Task: estimate the r2SCAN result for PbNi₂F₉ (P321).
Answer: largest atomic magnetic moment 1.92 Bohr magnetons, volume magnetization μ0M 0.00 T and ferromagnetic stabilization energy relative to the lowest competing magnetic order -28 meV per magnetic atom

Task: estimate the r²SCAN+U+rVV10 result for NiS₂O₆F₂ (P3̄) (remark: the magnetic order is undecided).
Answer: largest atomic magnetic moment 1.75 Bohr magnetons, volume magnetization μ0M 0.17 T and ferromagnetic stabilization energy relative to the lowest competing magnetic order 0.0 meV per magnetic atom

Q: What does r2SCAN give for Sr₂AlO₄ (I4/mmm)?
A: The largest atomic magnetic moment is 0.23 Bohr magnetons, the volume magnetization μ0M is 0.13 T, the magnitude of the spin polarisation P at the Fermi energy is 99 % and the ferromagnetic stabilization energy relative to the lowest competing magnetic order is 10 meV per magnetic atom.

Q: What does r2SCAN give for Rh2Pd3 (R-3m) (remark: the magnetic order is undecided)?
A: The largest atomic magnetic moment is 0.15 Bohr magnetons, the volume magnetization μ0M is 0.10 T, the magnitude of the spin polarisation P at the Fermi energy is 6 % and the ferromagnetic stabilization energy relative to the lowest competing magnetic order is 0.0 meV per magnetic atom.

Task: estimate the r²SCANh result for Mg₄Ti₅NbO₁₆ (P1).
Answer: largest atomic magnetic moment 0.52 Bohr magnetons, volume magnetization μ0M 0.00 T and ferromagnetic stabilization energy relative to the lowest competing magnetic order -2 meV per magnetic atom

Q: What does r²SCAN+U give for ZnMnGe₂O₆ (C2/c)?
A: The largest atomic magnetic moment is 4.25 Bohr magnetons, the volume magnetization μ0M is 0.00 T and the ferromagnetic stabilization energy relative to the lowest competing magnetic order is -2 meV per magnetic atom.

Q: What does r²SCAN+rVV10 give for TlCr₃S₅ (C2/m)?
A: The largest atomic magnetic moment is 2.73 Bohr magnetons, the volume magnetization μ0M is 0.00 T and the ferromagnetic stabilization energy relative to the lowest competing magnetic order is -21 meV per magnetic atom.

Task: estimate the HSE06 result for Sr₇ZnMn₄Sb₄O₂₄ (P1).
Answer: largest atomic magnetic moment 3.30 Bohr magnetons, volume magnetization μ0M 0.38 T and ferromagnetic stabilization energy relative to the lowest competing magnetic order 1 meV per magnetic atom

Q: What does r2SCAN give for La₂Th₂Ir₆O₁₉ (C2) (remark: the magnetic order is undecided)?
A: The largest atomic magnetic moment is 0.51 Bohr magnetons, the volume magnetization μ0M is 0.19 T, the magnitude of the spin polarisation P at the Fermi energy is 100 % and the ferromagnetic stabilization energy relative to the lowest competing magnetic order is 6 meV per magnetic atom.

Q: What does r²SCAN+rVV10 give for CaCe3Se4 (C2/m)?
A: The largest atomic magnetic moment is 1.09 Bohr magnetons, the volume magnetization μ0M is 0.00 T, the magnitude of the spin polarisation P at the Fermi energy is 0.00 % and the ferromagnetic stabilization energy relative to the lowest competing magnetic order is -6 meV per magnetic atom.

Q: What does r2SCAN give for doubly ordered perovskite NaYNiWO₆?
A: The largest atomic magnetic moment is 1.64 Bohr magnetons, the volume magnetization μ0M is 0.00 T and the ferromagnetic stabilization energy relative to the lowest competing magnetic order is -9 meV per magnetic atom.

Q: What does r²SCAN+rVV10 give for U(C₂O₄)₂·2H₂O (C2/c) (remark: the magnetic order is undecided)?
A: The largest atomic magnetic moment is 1.75 Bohr magnetons, the volume magnetization μ0M is 0.12 T and the ferromagnetic stabilization energy relative to the lowest competing magnetic order is 0.0 meV per magnetic atom.

Task: estimate the r2SCAN result for V₁₆AsSe₁₅ (Cm).
Answer: largest atomic magnetic moment 2.37 Bohr magnetons, volume magnetization μ0M 0.00 T and ferromagnetic stabilization energy relative to the lowest competing magnetic order -205 meV per magnetic atom

Q: What does HSEsol give for K7Ca8Bi8ZnCl48 (P1) (remark: the magnetic order is undecided)?
A: The largest atomic magnetic moment is 0.31 Bohr magnetons and the volume magnetization μ0M is 0.01 T.

Task: estimate the r2SCAN result for Ca4RhZr4Ge7O28 (P1) (remark: the magnetic order is undecided).
Answer: largest atomic magnetic moment 0.45 Bohr magnetons, volume magnetization μ0M 0.02 T and ferromagnetic stabilization energy relative to the lowest competing magnetic order 0.0 meV per magnetic atom

Task: estimate the r²SCAN0 result for RbSr23Zr4O32 (Cmmm) (remark: the magnetic order is undecided).
Answer: largest atomic magnetic moment 0.48 Bohr magnetons and volume magnetization μ0M 0.01 T

Task: estimate the r2SCAN result for FeCo₄Ga (C2/m).
Answer: largest atomic magnetic moment 3.01 Bohr magnetons, volume magnetization μ0M 1.68 T, magnitude of the spin polarisation P at the Fermi energy 58 % and ferromagnetic stabilization energy relative to the lowest competing magnetic order 51 meV per magnetic atom

Q: What does r2SCAN give for Mg2MnWO6 (R3)?
A: The largest atomic magnetic moment is 3.99 Bohr magnetons, the volume magnetization μ0M is 0.00 T and the ferromagnetic stabilization energy relative to the lowest competing magnetic order is -13 meV per magnetic atom.

Q: What does r2SCAN give for UTaC₂ (R3̄m)?
A: The largest atomic magnetic moment is 1.19 Bohr magnetons, the volume magnetization μ0M is 0.00 T, the magnitude of the spin polarisation P at the Fermi energy is 0.00 % and the ferromagnetic stabilization energy relative to the lowest competing magnetic order is -22 meV per magnetic atom.

Task: estimate the r2SCAN result for Bi16Ti15WO56 (P-1) (remark: the magnetic order is undecided).
Answer: largest atomic magnetic moment 0.52 Bohr magnetons and volume magnetization μ0M 0.02 T

Task: estimate the r2SCAN result for Zr₆Sb₂N (Amm2).
Answer: largest atomic magnetic moment 0.29 Bohr magnetons, volume magnetization μ0M 0.05 T, magnitude of the spin polarisation P at the Fermi energy 9 % and ferromagnetic stabilization energy relative to the lowest competing magnetic order 39 meV per magnetic atom

Q: What does HSE06 give for Mg₄VO₅ (C2/m)?
A: The largest atomic magnetic moment is 2.19 Bohr magnetons, the volume magnetization μ0M is 0.00 T and the ferromagnetic stabilization energy relative to the lowest competing magnetic order is -148 meV per magnetic atom.

Task: estimate the r2SCAN result for Hf₂Cr₂C₃ (C2/m).
Answer: largest atomic magnetic moment 1.23 Bohr magnetons, volume magnetization μ0M 0.00 T, magnitude of the spin polarisation P at the Fermi energy 0.00 % and ferromagnetic stabilization energy relative to the lowest competing magnetic order -31 meV per magnetic atom

Q: What does r²SCAN+rVV10 give for Ba5Sr4Ca4 (I4/m) (remark: the magnetic order is undecided)?
A: The largest atomic magnetic moment is 0.05 Bohr magnetons, the volume magnetization μ0M is 0.01 T and the magnitude of the spin polarisation P at the Fermi energy is 4 %.